Stillinger-Weber (force field) gives Hg$_{7}$Se$_{5}$Te$_{2}$ in #160 (+0.75% (0001) biaxial strain) a strain energy of 0.799 meV per atom and an average in-plane stress (tensile positive) of 0.593 GPa. MACE-MPA-0 (machine-learned potential) predicts that chalcopyrite magnesium silicon arsenide (applied [100]–[001] shear of +1.5%) has a strain energy of 0.637 meV per atom and a τ of 0.566 GPa. rev-vdW-DF2 gives Bi$_{2}$SbTe$_{3}$ in #164 (-4.5% [0001] uniaxial strain, lateral dimensions fixed) (remark: doubtful) a strain energy of 12.16 meV per atom. MACE-MPA-0 (machine-learned potential) predicts that Ni$_{7}$Co in #225 (-1% (001) biaxial strain) has a strain energy of 1.948 meV per atom and an average in-plane stress (tensile positive) of -2.931 GPa. BEEF-vdW gives In4PbGe3Te4 in Pm (+1.5% biaxial strain in the (001) plane) a strain energy of 2.990 meV per atom and an average in-plane stress (tensile positive) of 0.912 GPa. PBEsol+SOC gives stannite HgCu$_{2}$GeS$_{4}$ in #121 (uniaxial strain ∥ [100]: +1%) a strain energy of 0.307 meV per atom and a σ (uniaxial, tension positive) of 0.508 GPa. Vashishta (force field) gives 21H-carborundum (+2% (0001) biaxial strain) a strain energy of 10.98 meV per atom and an average in-plane stress (tensile positive) of 8.188 GPa. PET-OMAD-S (machine-learned potential) gives CoTa$_{7}$ in #200 (-0.75% (001) biaxial strain) a strain energy of 2.279 meV per atom and an average in-plane stress (tensile positive) of -2.927 GPa. EAM (force field) gives AlCuAgPt in #47 (+0.8% (001) biaxial strain) (remark: doubtful: it relaxed to a cell whose proportions differ from the given one's by over 8%) a strain energy of 0.836 meV per atom and an average in-plane stress (tensile positive) of 1.121 GPa. PET-OMat-S (machine-learned potential) gives FeIr$_{3}$ in #63 (biaxially strained by +2% in the (001) plane, cell otherwise fixed) a strain energy of 18.60 meV per atom and an average in-plane stress (tensile positive) of 10.45 GPa. PET-OMat-S (machine-learned potential) predicts that delafossite copper(I) gallium oxide in #166 (uniaxial strain ∥ [11$\bar{2}$0]: +0.75%) has a strain energy of 0.328 meV per atom and a σ (uniaxial, tension positive) of 1.254 GPa. GGA-PBEsol predicts that InAlGa4N6 in Cmmm (+0.8% uniaxial strain along [001]) has a strain energy of 0.469 meV per atom and a σ (uniaxial, tension positive) of 1.878 GPa. GGA-PBEsol predicts that ε-dititanium nitride in #136 (-2.4% (100) biaxial strain) has a strain energy of 14.93 meV per atom and an average in-plane stress (tensile positive) of -8.260 GPa. r²SCAN predicts that LaYAl2O6 in Imm2 (-1.6% uniaxial strain along [100]) has a strain energy of 3.188 meV per atom and a σ (uniaxial, tension positive) of -5.858 GPa. GGA-PBEsol gives YTeF in #194 (uniaxial strain ∥ [11$\bar{2}$0]: +2.4%) a strain energy of 3.097 meV per atom and a σ (uniaxial, tension positive) of 1.785 GPa. PET-OMat-S (machine-learned potential) gives PdV$_{2}$Si$_{2}$ in #127 (-0.75% (001) biaxial strain) a strain energy of 1.088 meV per atom and an average in-plane stress (tensile positive) of -1.712 GPa. r²SCAN gives Sr$_{3}$SiO in #74 (biaxially strained by +1% in the (100) plane, cell otherwise fixed) a strain energy of 1.885 meV per atom and an average in-plane stress (tensile positive) of 1.238 GPa. PET-MAD-S 1.6 (machine-learned potential) gives SnInNi$_{3}$S$_{2}$ in #166 (+1.5% (0001) biaxial strain) a strain energy of 3.051 meV per atom and an average in-plane stress (tensile positive) of 1.984 GPa. r²SCAN predicts that Hf4TiAl3 in Fmmm (+4.5% biaxial strain in the (001) plane, other dimensions held) (remark: doubtful) has a strain energy of 55.13 meV per atom. PET-MAD-S 1.6 (machine-learned potential) predicts that ScAg2O4 in I41/a (+1.5% uniaxial strain along [001], other dimensions held) has a strain energy of 2.187 meV per atom and a σ (uniaxial, tension positive) of 3.937 GPa. PET-OMat-S (machine-learned potential) gives Ta$_{2}$Sn$_{2}$O$_{7}$ in #12 (+2% (001) biaxial strain) a strain energy of 4.577 meV per atom and an average in-plane stress (tensile positive) of 2.481 GPa. GGA-PBEsol predicts that Cu$_{3}$TlSe$_{2}$ in #12 (-1.5% (001) biaxial strain) has a strain energy of 1.794 meV per atom and an average in-plane stress (tensile positive) of -1.012 GPa. r²SCAN gives Al$_{2}$InGaN$_{4}$ in #12 (uniaxial strain ∥ [001]: +0.75%) a strain energy of 0.533 meV per atom and a σ (uniaxial, tension positive) of 2.475 GPa. PET-OMat-S (machine-learned potential) predicts that Ti$_{2}$Ca$_{2}$As$_{2}$OCl$_{2}$ in #139 (-0.75% (001) biaxial strain) has a strain energy of 1.322 meV per atom and an average in-plane stress (tensile positive) of -1.475 GPa.